Simulation summary

Tl2CuBeF6 [P-1, no. 2]
functional: r2SCAN meta-GGA
heat of formation: -2.39 eV per atom

AgMnCl4 [P21/c]
functional: r²SCAN+U+rVV10
mean atomic volume: 22.3 Å3/atom

K2Ti5O8N2 [C2/m, no. 12]
functional: r²SCAN+rVV10
density: 3.81 g/cc

NaSrAuGe [Ama2]
functional: DFT (PBE)
heat of formation: -0.49 eV per atom